Ba2SmNbO6 (Fm-3m): calculated and measured properties

### Density
| source | value | notes |
|---|---|---|
| r²SCAN | 6.49 g/cm³ | calculated |
| r²SCANh | 6.53 g/cm³ | calculated |
| measured | 6.666 g/cm³ | - |